Crystal	Symmetry	System	Theory	Remark	Result
Pd3Se4	P-1	Te(Se) center (5-fold site), 1 out of 20	PET-OMAD-S (machine-learned potential)	-	energy of substitution 0.11 eV
Rb2K2Ag2AsP	Pm	-	PBEsol	-	volume per atom 29.7 Å³ per atom
Cr2Ni9Sn	P4/mmm	neutral Ni vacancy (site 4 of 4), 48-atom cell	r²SCAN	-	density of states within about 0.4 eV of the Fermi energy 1.055 states/eV per atom; spin polarization near EF 54.19 %; total spin moment ms of the cell 17.21 Bohr magnetons; maximum atom-resolved spin moment 2.825 Bohr magnetons
TeP2O6ClF	P3	-	HLE16	-	relative permittivity εr (electronic contribution, averaged over directions) 2.727; directionally averaged long-wavelength refractive index 1.651; birefringence (ne − no) -0.119
PbMnBr4	P2/m	free-standing 2D crystal, 2-layer-thick film	rVV10	-	conduction band minimum below the vacuum level 4.48 eV
ScTiPd2	P4/mmm	neutral Ti vacancy, 32-atom cell	PBEsol	-	density of states within about 0.4 eV of the Fermi energy 1.060 states/eV per atom
Sr2Au3Ga	Pmm2	-	PBEsol	-	density of states within about 0.4 eV of the Fermi energy 0.517 states/eV per atom; Hill-averaged shear modulus GH 18.56 GPa; Young's modulus E in the Hill approximation 50.09 GPa; isotropic Poisson ratio (VRH) 0.349; aggregate compressional wave velocity VP 2.906 km s⁻¹; S-wave velocity of the polycrystalline material 1.398 km s⁻¹
Ba2Cu2Cd2S5	C2/m	Ag(Cu) center, 1 out of 6	r²SCAN	-	unit cell dimension a 14.65 Å; unit cell dimension b 4.137 Å; lattice parameter c 9.278 Å; average distance from the dopant site to its 3 nearest neighbors 2.537 Å; relative change in volume per atom 0.900 %
La2ScPt4Ga3	P-4m2	neutral Pt-on-Ga antisite (8-fold site), 30-atom cell, from the pure elements	HSE06	doubtful: it includes the strain energy of another functional's geometry	formation energy -0.06 eV
TiVSn2S8	P2/m	free-standing 2D crystal, 1L	HSE06+D3(BJ)	-	net magnetic moment μ 0.08 Bohr magnetons per atom
WGe2	-	(101) film, about 12 Å thick, with Si for the outermost Ge	r²SCAN	-	density of states within about 0.2 eV of the Fermi energy 0.400 states/eV per atom
PdAu2(11-20)	R-3m	7.1-Å-thick slab	PBEsol	-	E_vac − EF 5.18 eV
Nb5Al3	I4/mcm	-	r²SCAN	-	formation enthalpy -0.32 eV/atom
Ni3C	P6322	(11-20) surface, 9.0 Å film	PBEsol	-	density of states within about 0.2 eV of the Fermi energy 0.730 states/eV per atom
Y2Ge5(100)	Pmmn	9.7-Å-thick slab	PBEsol	-	E_vac − EF 3.93 eV
Si2Te3	P-31m	free-standing 2D crystal, 1L	rVV10	-	formation enthalpy 0.16 eV/atom